Compound; Symmetry; Theory; Volume [Å³/atom]
LaY3S6; P21/m; r²SCAN; 24.1
AgAs3Ge12Si16; P1; r²SCAN; 21.6
HfO24Pb8Ti3Zr4; I4mm; r2SCANh; 13.8
Rb3K(TeO3)2; P-3m1; r²SCAN; 22.4
Fe8GaHf3; R3m; r²SCAN; 14.0
MnRu3Ti4; P4/mmm; r²SCAN; 14.4
CuGdGe; P6_3/mmc; r²SCAN; 19.6
Ba4Bi3MgO12; Im-3m; HSE; 15.2
Au11Mn3; C2/m; r²SCAN; 17.0
Au4Ca3Ga7; Immm; r²SCAN; 19.5
CuPt3Tb4; Pm; r²SCAN; 22.0
CuLa3S7Si; P6_3; r²SCAN; 22.6